Simulation summary

With r2SCAN, we obtain for the polar Pca2₁ phase of ZrO₂ with 6.25 cat.% Al and 6.25 cat.% Ta ((001) thin film, in-plane biaxial strain 0%, one Zr₂₈Al₂Ta₂O₆₄ quasirandom supercell, homogeneous ferroelectric switching with the path passing through the tetragonal polymorph) (remark: not checked against measurements) a total energy change on polarization reversal with the dopant configuration frozen of 2.6 meV per formula unit and a Ps along c (ΔP/2) of 43.9 μC/cm2.

Calculations on Y- and H-doped o-ZrO₂ (Pca2₁), Y on 6.25% of cation sites and H on 3.12% of anion sites (stress-free cell, one SQS of composition Zr₃₀Y₂O₆₂H₂, uniform +P to -P reversal, polar ↔ spacer layers) with PBEsol (remark: not checked against measurements) yield a total energy change on polarization reversal with the dopant configuration frozen of 22.9 meV per formula unit and a Ps along c (ΔP/2) of 51.3 μC/cm2.

Calculations on Pca2₁ Hf₀.₇₅Zr₀.₂₅O₂ with 3.12% Sr on cation sites, compensated by vacancies on 1.56% of O sites (stress-free cell, one SQS of composition Hf₂₃Zr₈SrO₆₃, uniform +P to -P reversal, polar ↔ spacer layers) with r²SCAN+rVV10 (remark: not checked against measurements) yield a total energy change on polarization reversal with the dopant configuration frozen of 21.8 meV per formula unit and a Ps along c (ΔP/2) of 49.0 μC/cm2.

Calculations on the polar Pca2₁ phase of HfO₂ with 3.12 cat.% Mg and 6.25 cat.% Nb (no applied stress, one quasirandom Hf₂₉Nb₂MgO₆₄ supercell, single-domain homogeneous reversal by way of the T phase (P4_2/nmc)) with r2SCAN (remark: not checked against measurements) yield a total energy change on polarization reversal with the dopant configuration frozen of -1.2 meV per formula unit and a Ps along c (ΔP/2) of 51.9 μC/cm2.

With PBEsol, we obtain for Pca2₁ HfO₂ with 6.25% Sc on cation sites, compensated by vacancies on 1.56% of O sites ((001) thin film, in-plane biaxial strain +2%, one Hf₃₀Sc₂O₆₃ quasirandom supercell, homogeneous ferroelectric switching with the path passing through the tetragonal polymorph) (remark: not checked against measurements; the tetragonal structure is no minimum here, so the path may pass by others) a total energy change on polarization reversal with the dopant configuration frozen of 5.7 meV per formula unit and a Ps along c (ΔP/2) of 44.1 μC/cm2.

With PBEsol, we obtain for Pca2₁ HfO₂ with 3.12% Sr on cation sites, compensated by vacancies on 1.56% of O sites ((001) thin film, in-plane biaxial strain +2%, one Hf₃₁SrO₆₃ quasirandom supercell, homogeneous ferroelectric switching with the path passing through the tetragonal polymorph) (remark: not checked against measurements; the tetragonal structure is no minimum here, so the path may pass by others) a total energy change on polarization reversal with the dopant configuration frozen of 19.6 meV per formula unit and a Ps along c (ΔP/2) of 42.6 μC/cm2.